With MACE-MPA-0 (machine-learned potential), we obtain for BaMgCuAs₂ in No. 119 (remark: without LO-TO splitting) a highest phonon wavenumber at q = 0 (without LO–TO splitting) of 255 1/cm. Calculations on a neutral vacancy on the Cu sublattice (next to 8 Al and 3 Pt) in PtNiCu₂Al₆ in No. 156 (vs. pure elements, 30 atoms/cell) with SevenNet-0 (machine-learned potential) yield a defect formation energy of 0.49 eV. Calculations on the (110) surface of Ta3NbC in C2/m (9.4 Å film) with DFT (PBEsol) yield a D(E) averaged from about 0.2 eV below to about 0.2 eV above E_F of 0.861 states/eV per atom. Calculations on Pd substituting for Zr in cubic BaZrO3 in Pm-3m (1 in 8) with OFR2 (remark: doubtful: it includes the strain energy of another functional's geometry) yield an energy of substitution of 9.17 eV.